{"compound": "amorphous SiO₂ with 4.1 OH/nm²", "system": "band of the Si-O stretch of OH bonded to Si (mixed with the motion of the slab's own bonds; the lower in wavenumber of 2 such; 3 modes per cell), 1.5 nm² cell", "method": "DFT-PBEsol", "remark": "not checked against measurements; one small patch, and a learned potential made the glass; rough, from few k-points", "infrared band strength per cell, summed over the two in-plane axes [km/mol]": 690}